DFT results

formula & space group & method & result \\
\hline
wolframite-type magnesium wolframate & - & r2SCAN & magnetization M 0.00 μ_B/atom \\
O$_{11}$Ta$_5$ & P$\bar{4}$m2 & r2SCAN+rVV10, for the best-conducting or the mean polarisation & lowest plasmon energy (best-conducting or mean polarization) 2.24 eV \\
InPS$_4$ & I$\bar{4}$ & r2SCAN+rVV10 & ε$_s$ 8.7 \\
F$_4$SrTl$_2$ & P$\bar{3}$m1 & HSE06 & calculated band-gap energy 4.54 eV \\